Calculated properties

At the hybrid DFT (HSE06) level, SnGeSeS (Pc) (remark: doubtful: it includes the strain energy of another functional's geometry) shows a mixing enthalpy with respect to P21/c SnGeS2 and P21/c SnGeSe2 of 5.568 meV/atom. According to optB88-vdW, Sn4Ge4SeS7 (No. 1) (remark: doubtful: it includes the strain energy of another functional's geometry) has a mixing enthalpy with respect to P21/c SnGeS2 and P21/c SnGeSe2 of 2.142 meV/atom.